DFT results

Compound & System & Method & Remark & Thermodynamic threshold (T = 0 K) [eV] \\
\hline
dissociative attachment of a free electron to CH$_2$Br (gas phase, products CHBr⁻ and H) & - & r2SCAN-D4//ωB97X-D3(BJ) & not checked against measurements & 2.90 \\
the gas-phase dissociative ionization e⁻ + SiFCl2 → SiFCl + Cl⁺ + 2 e⁻ & - & CCSD(T)//ωB97X-D3(BJ) & not checked against measurements & 15.60 \\
the gas-phase dissociative electron attachment e⁻ + HfCl2(NH2) → HfCl(NH2)⁻ + Cl & - & r2SCAN-D4//ωB97X-D3(BJ) & not checked against measurements & 4.80 \\
dissociative attachment of a free electron to POCl$_3$ (gas phase, products POCl$_2$⁻ and Cl) & - & PBE0-D3(BJ)//ωB97X-D3(BJ) & not checked against measurements & 0.12 \\
the gas-phase dissociative ionization e⁻ + SO2F2 → SOF2 + O⁺ + 2 e⁻ & - & PBE0-D3(BJ)//ωB97X-D3(BJ) & not checked against measurements & 18.00 \\
I⁻ + InFI⁺ ion-pair channel of gas-phase InFI$_2$ under electron impact & - & ωB97M-V//ωB97X-D3(BJ) & not checked against measurements & 7.60 \\
gas-phase ion-pair formation e⁻ + InMe(OiPr) → In(OiPr)⁺ + CH3⁻ + e⁻ & - & B2GP-PLYP-D3(BJ)//ωB97X-D3(BJ) & not checked against measurements & 8.86 \\
dissociative attachment of a free electron to PF$_3$ (gas phase, products PF$_2$⁻ and F) & - & r2SCAN-D4//ωB97X-D3(BJ) & not checked against measurements & 4.93 \\
gas-phase ion-pair formation e⁻ + TaMe5 → TaMe4⁺ + CH3⁻ + e⁻ & - & ωB97M-V//ωB97X-D3(BJ) & not checked against measurements & 8.01 \\
gas-phase dissociative electron attachment e⁻ + TaCl4(acac) → TaCl3(acac)⁻ + Cl & acac: acetylacetonato & ωB97M-V//ωB97X-D3(BJ) & not checked against measurements; spin-contaminated & 2.07 \\
the gas-phase dissociative electron attachment e⁻ + Rh(CO)(PMe3) → Rh(CO)⁻ + PMe3 & - & r2SCAN-D4//ωB97X-D3(BJ) & not checked against measurements & 0.51 \\
gas-phase electron-impact dissociative ionization GaHF + e⁻ → H⁺ + GaF + 2e⁻ & - & CCSD(T)//ωB97X-D3(BJ) & not checked against measurements & 14.41 \\